With DFT (r2SCAN), we obtain for rhombohedral LaPdCuZn (space group R3m) a lowest optical-branch frequency at the BZ center (negative for an imaginary mode) of 82.79 cm^-1. Calculations on monoclinic W₂MoS₅Se (space group Cm) with PET-OMAD-S+D3(BJ) (machine-learned potential) yield a lowest optical-branch frequency at the BZ center (negative for an imaginary mode) of 113.8 cm^-1. Calculations on Al2Se2Te (space group I41md) (-1.5% uniaxial strain along [100]) with DFT (r2SCAN) yield a lowest optical-branch frequency at the BZ center (negative for an imaginary mode) of 50.42 cm^-1, a mean high-frequency relative permittivity of 5.365 and a long-wavelength index of refraction (isotropic average) of 2.316. With DFT (PBEsol), we obtain for rhombohedral Ga₄AlNAs₄ (space group R3m) a lowest optical-branch frequency at the BZ center (negative for an imaginary mode) of 42.30 cm^-1. With hybrid DFT (HSE06), we obtain for rhombohedral Ag₂SnGeBr₆ (space group R3) (uniaxial strain ∥ [0001]: -1.5%) a lowest optical-branch frequency at the BZ center (negative for an imaginary mode) of 22.62 cm^-1. With DFT (PBEsol), we obtain for Nb2Hf2GeSi (space group P4mm) a lowest optical-branch frequency at the BZ center (negative for an imaginary mode) of 86.76 cm^-1. With DFT (r2SCAN), we obtain for rhombohedral Sn₂SiGe₂ (space group R3m) (pressurized to 6 GPa) a lowest optical-branch frequency at the BZ center (negative for an imaginary mode) of 26.21 cm^-1. Calculations on monoclinic Ca₂SnF₈ (space group C2/m) (in the unit cell of Sr₂SnF₈) with DFT (r2SCAN) yield a lowest optical-branch frequency at the BZ center (negative for an imaginary mode) of 86.33 cm^-1.